Simulation summary

* w-AlN, Ca_Al–Zn_Al complex, charge 0, spin 1, about C1 symmetry, nucleus: Ca with 5 N at 2.17 to 2.82 Å, part of the defect, 2.23 Å from the atom with the most spin: r²SCAN on HSE06 geometries (remark: the isotropic part lacks core polarization) isotropic ⁴³Ca hyperfine coupling a -9.08 MHz, axial ⁴³Ca hyperfine coupling b (A∥ = a + 2b) -3.39 MHz